DFT results

According to DFT-PBEsol, an ordered alloy formed by replacing 1 out of every 4 Ga atoms with In in gallium mononitride (P63mc, #186) (hexagonal wurtzite, P3m1-symmetric Ga3InN4 cell with no net charge, containing pure In (0001) atomic layers) has a mean a-axis lattice parameter in terms of the host cell of 3.266 Å and an average lattice parameter c referred to the host unit cell of 5.359 Å.

At the r²SCAN+rVV10 level, the etch step (*Ge)2(*GeH)GeF + HF(g) + H2O(g) → (*Ge)(*GeH)GeF2 + *GeH + H2O(g) (HF breaking the Ge-Ge back bond, with H2O as the proton's relay) on H-Ge(100) surface (2×1, 1 H on each dimer atom) (1.28 nm² surface cell) shows a bond length d_Ge–F in the product for the bond formed in the reaction of 1.75 Å and a bond length d_Ge–H in the product for the bond formed in the reaction of 1.54 Å.

According to LDA on r²SCAN+rVV10 geometries, the (010) 180° domain wall in orthorhombic Pca21 HfO2 (with the tetragonal pattern reversed and the polar layers in register, which is locally Pbca, strained across the polar axis by -3% along a and 0% along b) (remark: not checked against measurements) has a domain wall energy of -53.8 mJ/m² and a barrier for the whole wall to move one step, with oxygen staying in its cation tetrahedron of 433.5 mJ/m².

At the r²SCAN with a full core hole level, an O atom (neighbours Ga at 1.81 Å (which has 4 O), Zn at 1.89 Å (3 O), In at 2.08 Å (5 O)) in a-InGaZnO4 at a low density of 5.24 g/cm³ (quenched structure 4, no defects, broadening of 1 eV, energy axis shifted so the ZnO peak matches experiment) (remark: not checked against measurements; a learned potential made the glass) shows an O K-edge σ_abs at peak 1 of 2 of 1.29 Mb and an O K-edge absorption cross section at the 2nd of 2 peaks of 0.92 Mb.

At the LAK on r²SCAN geometries level, an O atom (of a hydroxyl; neighbours In at 2.12 Å (which has 5 O), In at 2.16 Å (5 O), Zn at 2.46 Å (5 O); H at 1.040 Å; 1.04 Å from the defect) at interstitial H (charge +1; as a hydroxyl; nearest metals Zn at 2.4 Å, In at 2.5 Å, Zn at 2.6 Å, In at 2.7 Å and Zn at 2.7 Å) in amorphous In-Zn-O with In:Zn = 1:1 (remark: such values missed their lab check; a learned potential made the glass; includes a lasting rearrangement of the glass) shows a ¹⁷O C_Q of 3.54 MHz and a η (EFG) of 0.59.

According to DFT-r2SCAN, an O atom (bonded to 1 In and 2 Ga; 2.31 Å from the defect) at an O vacancy holding two H (charge +2; as one H on metal and a hydroxyl; the missing O was bonded to 1 In and 2 Ga; nearest metals Ga at 1.8 Å, Ga at 1.9 Å, In at 2.4 Å, Ga at 3.4 Å and In at 3.8 Å) in amorphous In-Ga-O with In:Ga = 1:1 (remark: not checked against measurements; a learned potential made the glass; without the cell's charged background, about 0.2 eV higher per unit of positive charge; with the core hole its sign may differ) has an O 1s BE shift (initial state only) vs. mean O BE of the defect-free film of 0.46 eV and an O 1s binding energy shift in the initial-state approximation, relative to the same atom without the defect of 0.66 eV.

At the B3LYP-D4/C-PCM with no outer waters level, [PbCl(OH)(H2O)2] in aqueous solution (sawhorse geometry, spin singlet) shows a largest harmonic vibrational wave number ν̃ of 3831 1/cm.

At the r²SCAN-D4//ωB97X-D3(BJ) level, the gas-phase dissociation Al(OEt) → Al + OEt (remark: not checked against measurements; a structure keeps a stray imaginary mode) shows a dissociation energy at 0 K of 4.77 eV.

According to scalar-relativistic MP2, a neutral Sc atom interacting with a neutral Mo atom in vacuum (lowest-energy state found, with respect to the isolated atoms) (remark: not checked against measurements) has an E_int at R = 0.9 Å of 180.1 eV, an E_int at R = 1 Å of 109.9 eV, an E_int at R = 1.1 Å of 67.24 eV and an E_int at R = 1.2 Å of 40.32 eV.

At the ωB97M-V//ωB97X-D3(BJ) level, gaseous YH2(NH2) (name: amidodihydridoyttrium) (remark: not checked against measurements) shows a first vertical ionization energy of 9.14 eV, an adiabatic ionization energy (AIE) including structural rearrangement of the cation of 6.93 eV, a vertical first electron affinity of 0.20 eV, an adiabatic electron affinity of 0.47 eV and a vertical photodetachment energy of the anion of 0.62 eV.

At the HSE06-D3//r²SCAN+rVV10 level, InMe3 adsorbed on bare wurtzite ZnO(10-10) (non-dissociative adsorption, θ = 0.75 nm⁻²) (remark: not checked against measurements; partly dissociated, with a bond stretched by over 18%; at best metastable, as a reacted form is lower in r2SCAN+rVV10) shows an adsorption energy E_ads (negative = exothermic) of -1.94 eV.

At the LAK level, Hf2Pd intermetallic (I4/mmm, #139) (relaxed using the r2SCAN functional) shows a (ρ₀λ)_a, constant mean free path of 11.8 ×10⁻¹⁶ Ω m², a ρ₀λ product along c (constant mean free path approximation) of 12.8 ×10⁻¹⁶ Ω m² and a resistivity × mean free path (constant MFP, based on direction-averaged conductivity) of 12.1 ×10⁻¹⁶ Ω m².

According to rev-vdW-DF2, the decomposition of CH3CCHC(CH2)O* to CH3CCHCCH2* and O* on the Sc/Si-terminated (010) surface of ScSi indexed with c < a < b (remark: this method missed its lab check) has an activation energy from the adsorbed reactant of 0.89 eV.

At the ωB97M-V//PBE0-D3(BJ) level, the gas-phase reaction HfCp(NMe2)3 → HfCp(NMe2)2 + NMe2 (remark: not checked against measurements) shows a BDE_298 of 376.3 kJ/mol, a reaction free energy at 298 K and 1 bar of 317 kJ/mol, a reaction free energy at 500 K and 1 bar of 276 kJ/mol and a reaction free energy at 700 K and 1 bar of 237 kJ/mol.

At the r²SCAN+rVV10 level, O3 adsorbed on a free monolayer of MoS2, with one top S in 16 missing (coverage 0.72 per nm², intact) (remark: not checked against measurements; at best metastable, as a reacted form is lower in r2SCAN+rVV10) shows an adsorption energy E_ads (negative = exothermic) of -2.38 eV.

At the r²SCAN+rVV10 level, the C2H6/amorphous SiO2 adsorption system, dried surface with strained, exposed silicon and 1.4 free OH per nm² (non-dissociative adsorption, θ = 0.69 nm⁻²) (remark: this method missed its lab check; one small patch, and a learned potential made the glass; the surface is metastable, as it has a lower form) shows an adsorption energy E_ads (negative = exothermic) of -0.34 eV.

According to r²SCAN with HSE06 band edges, Na replacing Si (NaSi) in GeSi3 (P-4m2, #115) (at the 2g position of the ordered alloy, a site surrounded by 2 Si and 2 Ge atoms at 2.38 Å on average, under growth where the defect forms most readily, with Na and Si chemical potentials of -0.42 and 0 eV relative to their elemental values) (remark: not converged with the cell's size; the defect may not keep this charge in a larger cell; not checked against measurements) has an E_f(q = +2, EF = E_VBM) of 4.15 eV.

According to LAK, Al on Hf's site in a stack of monoclinic HfO2(010) between TiN(001) electrodes with 7.5 more O per nm² (10.8 Å from the electrode's outer plane at interface 2, in the monoclinic HfO2, at a site bonded to 7 O, 9.4×10¹³ per cm²) (remark: one site in one model) has a defect charge state with EF aligned to the electrode Fermi level of -1 e, a Bader charge transfer from defect to electrode, in electrons gained by the electrode of -0.37 and an atoms-in-molecules (AIM) net charge on the aluminum atom of 2.60 e.

At the a mean-field microkinetic model on RPBE//rev-vdW-DF2 (worse than guessing on published processes) level, thermal ALD of Al3Ti on Al-terminated Al3Ti(110) from Ti(C6H6)2, then AlH(CH3)2 (doses: 10 Pa for 2 s then 100 Pa for 10 s, with 5 s purges) (remark: this model missed its lab check; the model has no sink for the precursor's carbon, so any that stays limits growth; the cycles deposit an excess of the co-reactant's metal; the co-reactant alone keeps depositing its own metal) shows a net number of Al atoms deposited per unit area per cycle at 100 °C of 530 atoms/nm² and a net number of Ti atoms deposited per unit area per cycle at 100 °C of 0.00 atoms/nm².

At the RPBE//rev-vdW-DF2 level, adsorbed Mo(NH)(OH)Cl on β-phase Mo2N(001) with a mixed Mo–N termination (remark: the same calculation in rev-vdW-DF2 missed its lab check) shows a formation energy E_f with respect to solid molybdenum and gaseous HCl, NH3, H2O and H2 of -1.59 eV.

According to harmonic transition-state theory on optB88-vdW//rev-vdW-DF2, the reaction Ti(CH3CH(CH3)O)3* → Ti(CH3CH(CH3)O)2* + CH3CH(CH3)O* on Si-terminated C49-TiSi2(021) (axes a < c < b) (remark: the same calculation in rev-vdW-DF2 missed its lab check on barriers; the surface itself rearranges) has a lg(k_rev/s⁻¹) at 300 °C, site-normalised, unit coverages of 4.3.

According to HSE06+rVV10 on r²SCAN+rVV10 geometries, one Li atom on free-standing monolayer h-BN with a six-atom hole (one ring) (as-landed position, N_sheet = 66 with PBC) has a top filled electronic level, measured from the vacuum level on the side where the atom sits of -5.16 eV and an E_LUMO − E_vac (atom side) of -2.63 eV.

According to DD-r²SCAN, Ag replacing Si (AgSi) in 4H-carborundum (P63mc, #186) (at a hexagonal (h) Si lattice site, total spin moment 3 μB in the 0 charge state and 2 μB in the -1 charge state) (remark: the spin is unsure; such values missed their lab check) has a vertical emission energy for radiative electron capture at charge state 0 of 1.57 eV, an E_opt (vertical), electron photoionization to the conduction band from charge -1 of 2.11 eV, a vertical emission energy for recombination of a valence band hole with the defect in charge state -1 of 1.39 eV and a vertical absorption energy for exciting a valence band electron to the defect at charge 0 of 1.93 eV.

At the DFT-r2SCAN level, a Zn atom (bonded to 4 O; 3.50 Å from the defect) at interstitial H (charge -1; as H on metal; nearest metals Zn at 1.7 Å, In at 2.0 Å, Zn at 3.0 Å, In at 3.0 Å and Zn at 3.5 Å) in amorphous In-Ga-Zn oxide (In:Ga:Zn = 2:1:3) (remark: not checked against measurements; a learned potential made the glass; usually not the lowest form at this charge; without the cell's charged background, about 0.2 eV higher per unit of positive charge; with the core hole its sign may differ) shows a Zn 1s BE shift (initial state only) vs. mean Zn BE of the defect-free film of -0.14 eV and a Zn 1s binding energy shift in the initial-state approximation, relative to the same atom without the defect of -0.03 eV.

At the one-shot HSE06 on r²SCAN+rVV10 orbitals and geometries level, a freestanding (001)-oriented Hf0.5Zr0.5O2 thin film 8 cation layers thick, cut from the ferroelectric orthorhombic Pca2_1 phase (Ps along c, interleaved Hf and Zr atomic layers, H⁺(ads) on the negative surface and OH⁻(ads) on the positive, 1 each per 26 Å² cell) (remark: not checked against measurements; sensitive to the arrangement of H; the k-mesh can miss a band edge) shows a bulk-referenced electron affinity (positive polarization face) of 1.83 eV and a depth of the bulk conduction band minimum below the vacuum level of the negative polar face of 1.55 eV.

At the transition-state theory on ωB97M-V//r²SCAN+rVV10 level, 1,3-dimethylimidazol-2-ylidene adsorbed on a-Si3N4 slab terminated by NH2 (4.3 nm⁻²) and NH (4.3 nm⁻²) (1.16 nm² supercell) (remark: not checked against measurements; one patch of a glass that a learned potential made; the slab has a lower form) shows an Arrhenius activation energy for molecular desorption (250 °C) of 0.90 eV, a decadic logarithm of the molecular desorption rate constant in s⁻¹ at 150 °C of 5.6, a decadic logarithm of the molecular desorption rate constant in s⁻¹ at 250 °C of 7.7, a decadic logarithm of the molecular desorption rate constant in s⁻¹ at 350 °C of 9.1 and a decadic logarithm of the molecular desorption rate constant in s⁻¹ at 450 °C of 10.0.

According to optB88-vdW//rev-vdW-DF2, the reaction SiI* + H* → HI* + Si* on Co/Si-terminated CoSi(100) (remark: not checked against measurements) has a ΔE_rxn (species adsorbed separately) of 1.19 eV.

At the B2GP-PLYP-D3(BJ)//ωB97X-D3(BJ) level, the gas-phase dissociative electron attachment e⁻ + SiHEt3 → SiHEt2⁻ + C2H5 (remark: not checked against measurements) shows a thermodynamic threshold (T = 0 K) of 2.69 eV.

According to scalar-relativistic LDA, a neutral Ga atom interacting with a neutral Cs atom in vacuum (lowest-energy state found, with respect to the isolated atoms) (remark: not checked against measurements) has an E_int at R = 0.3 Å of 10039.3 eV, an E_int at R = 0.35 Å of 6782.9 eV, an E_int at R = 0.4 Å of 4749.4 eV, an E_int at R = 0.45 Å of 3336.4 eV, an E_int at R = 0.5 Å of 2403.9 eV and an E_int at R = 0.6 Å of 1348.0 eV.

At the rev-vdW-DF2 level, SiH3CH2CHCH2* on the Ni-terminated δ-Ni2Si(100) surface (axes b < a < c) (remark: this method missed its lab check on binding energies) shows a harmonic ΔG_ads at 200 °C, 10 Pa of -1.33 eV, a harmonic ΔG_ads at 300 °C, 10 Pa of -1.02 eV and a harmonic ΔG_ads at 400 °C, 10 Pa of -0.72 eV.

According to HSE06-D3(BJ)//r²SCAN+rVV10 with a CCSD(T) cluster correction, the etch step (*Si)SiCl3 + H2O(g) → *SiH + SiCl3(OH)(g) (H2O breaking the last Si-Si back bond) on Si(111), with one H on each top Si atom (1.15 nm² cell) (remark: r2SCAN+rVV10 missed its lab check on barriers) has a ΔE‡ relative to the adsorbed reactants of 2.03 eV, an ETS (relative to separated reactants) of 1.87 eV, a reverse barrier from the adsorbed products of 2.74 eV and an overall energy barrier (largest increase from any state to a subsequent one, including desorption) of 2.03 eV.

According to DFT-r2SCAN, interstitial Fe in MgO (Fm-3m) has a distance between Fe and its nearest neighbor O in the +3 charge state of 1.82 Å, a distance between Fe and its nearest neighbor O in the +2 charge state of 1.79 Å, a distance between Fe and its nearest neighbor O in the +1 charge state of 1.79 Å and a distance between Fe and its nearest neighbor O in the 0 charge state of 1.77 Å.